DFT results

scalar-relativistic LDA run on B + Kr system (two neutral atoms in free space), lowest electronic state found, relative to the separated-atom limit (remark: not checked against measurements) finished: pair potential V(r) at r = 0.4 Å = 783.3 eV, pair potential V(r) at r = 0.45 Å = 568.3 eV, pair potential V(r) at r = 0.5 Å = 421.5 eV, pair potential V(r) at r = 0.6 Å = 247.7 eV, pair potential V(r) at r = 0.7 Å = 156.6 eV, pair potential V(r) at r = 0.8 Å = 102.0 eV
harmonic transition-state theory on optB88-vdW//rev-vdW-DF2 run on reaction Mo(N(CH3)2)N* + H* → MoN* + HN(CH3)2* on Mo/N-terminated β-Mo2N(001) (remark: the same calculation in rev-vdW-DF2 missed its lab check on barriers; the saddle is only one stage's, and another may be higher; DFT didn't follow the whole path) finished: lg(k_f/s⁻¹) at 200 °C, site-normalised, unit coverages = -6.3, lg(k_f/s⁻¹) at 300 °C, site-normalised, unit coverages = -3.0, lg(k_f/s⁻¹) at 400 °C, site-normalised, unit coverages = -0.7, 300 °C reverse rate constant per site at unit coverages, log10(k/s⁻¹) = 5.3
DFT-r2SCAN run on amorphous InGaZnO_x (In/Ga/Zn molar ratio 10/1/1), O atom (bonded to 3 In and 1 Zn at 1.99 to 2.63 Å), melt-quench model no. 4, without defects (remark: such values missed their lab check; a learned potential made the glass) finished: C_Q (e²qQ/h) of ¹⁷O = 3.50 MHz, η (EFG) = 0.66
scalar-relativistic LDA run on pair of neutral P atoms in vacuum, lowest state identified, atoms colliding head-on, vs. initial relative kinetic energy (remark: not checked against measurements) finished: closest-approach distance at 1000 eV = 0.4156 Å, closest-approach distance at 3000 eV = 0.2507 Å
HSE06 on r2SCAN+rVV10 geometries run on zinc blende ZnO with uncompensated vacancies on 2.08% of the O sites, no applied stress or strain, modeled with a Zn48O47 cell (remark: not checked against measurements) finished: ΔE_VBM with respect to the wurtzite phase (aligned at anion sites) = -0.04 eV, LUMO level relative to the wurtzite phase's LUMO, aligned at the anions = -0.11 eV
harmonic transition-state theory on r2SCAN+rVV10//rev-vdW-DF2 run on Si3H8* → SiH3SiH2* + SiH3* reaction on silicon-terminated MnP-type RhSi(011) (axes b < a < c) (remark: the same calculation in rev-vdW-DF2 missed its lab check on barriers; it probably has a faster way to split; only an estimate, as no saddle converged) finished: log10 k_fwd (s⁻¹) at 200 °C = 4.1, log10 k_fwd (s⁻¹) at 300 °C = 5.9, log10 k_fwd (s⁻¹) at 400 °C = 7.1, log10 of the probability of reaction per surface impingement from the gas at 300 °C = -1.4
CCSD(T)//ωB97X-D3(BJ) run on gas-phase dissociation LaCl2(NMe2) → LaCl(NMe2) + Cl (remark: not checked against measurements) finished: bond dissociation energy D_0 = 5.31 eV
HSE06 on r2SCAN geometries run on amorphous InGaZnO4 of low density (4.75 g/cm³), O atom (bonded to 1 In, 1 Ga and 1 Zn at 1.85 to 2.07 Å), defect-free, quenched sample 4 (remark: such values missed their lab check; a learned potential made the glass) finished: C_Q (e²qQ/h) of ¹⁷O = 4.02 MHz